First-principles data

[rev-vdW-DF2] Si3H8* → SiH3SiHSiH3* + H* on the Si-terminated CoSi2(111) surface with 1.3 iPr-amd/nm² preadsorbed, 1.49 nm² cell, iPr-amd: N,N'-diisopropylacetamidinate (remark: not checked against measurements; an adsorbed state may be short-lived): reaction energy (each species adsorbed separately) = -0.88 eV
[optB86b-vdW on r2SCAN geometries] Al3Sc (Pm-3m, no. 221), Bi on the Sc site (remark: not checked against measurements): solution energy (against bulk Bi and bulk Sc) = 4.68 eV
[LAK on r2SCAN geometries] amorphous indium gallium oxide with an atomic In:Ga ratio of 1:5, O atom (bonded to 3 Ga; 3.20 Å from the defect) at an O vacancy (charge +2; the missing O was bonded to 1 In and 2 Ga; nearest metals Ga at 2.2 Å, In at 2.3 Å, Ga at 2.7 Å, Ga at 2.9 Å and Ga at 3.3 Å) (remark: such values missed their lab check; a learned potential made the glass): quadrupole coupling C_Q of ¹⁷O = 5.24 MHz
[PW6B95-D3(BJ)//ωB97X-D3(BJ)] bimolecular oxidative-addition reaction between Pt(CH3)2(CO)2(g) and HI(g) producing PtH(CH3)2I(CO)2(g) (remark: the same calculation in ωB97M-V missed its lab check on activation energies): activation enthalpy at 298 K (from separated reactants, singlet path) = 74.8 kJ/mol